At the DFT-r2SCAN level, C1 Fe2 Zn1 [R3m, no. 160] shows a modulus of elasticity in shear of 98.3 GPa, a modulus of elasticity in tension of 248 GPa, a Poisson's coefficient ν of 0.26, a ρ of 7.49 g/cm^3, an incompressibility K of 171 GPa and a Ranganathan–Ostoja-Starzewski anisotropy index of 0.05.
At the DFT-r2SCAN level, As4 Ca2 Hf1 Ta1 [P2/m, no. 10] shows a spectral position of the reflectivity minimum of 460 nm and a reflectivity at the dip of 31 %.